DFT results

SnGe₅ in Imm2 by r²SCAN -> lattice parameter a 4.117 Å, lattice constant b 12.36 Å, lattice parameter c 5.835 Å, theoretical density 5.392 g/cm^3, mean nearest-neighbor separation 2.486 Å, distance from germanium to the closest atom in its first coordination shell 2.461 Å
La3LuO6 in P3m1, +2.4% uniaxial strain along [0001] by PET-OMat-S (machine-learned potential) -> volume per atom 16 Å3/atom
HgCN₂ (mercuric cyanamide) in P2₁/c, biaxial ε∥ = -3%, (010) plane by rVV10 -> total energy per atom referenced to zero strain 6.257 meV per atom, avg. in-plane stress (+ = tension) -2.212 GPa
IrMn₃ in Pm3̄m by optB86b-vdW -> electronic density of states near the Fermi level (within about 0.2 eV) 1.464 states/eV per atom, mean carrier speed at the Fermi energy 3.463 10⁵ m/s, spin polarisation of the electronic states near the Fermi level 7.95 %, maximum spin magnetic moment on a single atom 0.447 Bohr magnetons; vs measured: IrMn3 (L12 (AuCu3 type), Pm-3m): ordered moment = 2.6 μB (for Mn)
Ti₃La₄O₁₂ in R3̄, biaxial ε∥ = -1.2%, (112̄0) plane by r²SCAN -> minimum optical phonon frequency ω_min at the Γ point (imaginary modes negative) 90.03 cm^-1, orientationally averaged electronic relative permittivity εr,∞ 5.523, directionally averaged long-wavelength refractive index 2.350
AuIr₃ in R3̄m, +2% equibiaxial strain in (0001), other strain components zero by TASK -> calculated band gap Eg 0.0 eV
Ti₄ScHf₃P₄ in I4mm by PBEsol -> electronic density of states near the Fermi level (within about 0.4 eV) 0.542 states/eV per atom
LaSc in P3̄m1 by r²SCAN -> basal-plane resistivity scaling figure of merit (ρ0λ) 12.79 10⁻¹⁶ Ω m², ρ0λ along c 17.76 10⁻¹⁶ Ω m²
RhPtGe in F-43m by HSE06 -> calculated band gap Eg 0.0 eV
HgBaSbH in P4/nmm by HSE06 -> calculated band gap Eg 0.0 eV
ZrCo₂Ge₂ in I4/mmm by optB88-vdW -> electronic density of states near the Fermi level (within about 0.2 eV) 0.644 states/eV per atom
Co4P4SeS3 in R3 by PBEsol -> calculated band gap Eg 1.0 eV
InRhIrZr in I4̄m2 by r²SCAN-L -> calculated band gap Eg 0.0 eV
VYOSe₂ in C2/m, under 2.5 GPa by HISS -> volume per atom 17 Å3/atom
HfNbSi2O7 in C2 by r²SCAN (remark: without LO-TO splitting) -> highest-frequency Γ mode without LO–TO splitting 1182 cm^-1
CrWN in P4/nmm by PBEsol (remark: without LO-TO splitting) -> highest-frequency Γ mode without LO–TO splitting 574 cm^-1